We ran LAK on r2SCAN geometries on an O atom (bonded to 3 In; 2.82 Å from the defect) at an O vacancy with one H 2.8 Å away (charge -1; as H on metal; the missing O was bonded to 3 In; the metals nearest to the vacant site are In at 1.6 Å, In at 1.8 Å, In at 2.3 Å, In at 3.2 Å and Ga at 3.6 Å) in a-InGaZnO (In:Ga:Zn = 3:1:1) (remark: such values missed their lab check; a learned potential made the glass; it may ionize in a larger cell; metals trap two of the electrons, and in HSE06 such forms are almost never as stable as charge +1) and found that its ¹⁷O quadrupolar coupling constant C_Q is 4.22 MHz.